Task: estimate the RPBE result for the Mg₈TiHg₇(108) surface [No. 99].
Answer: DFT (RPBE) adsorption energy for H* -0.42 eV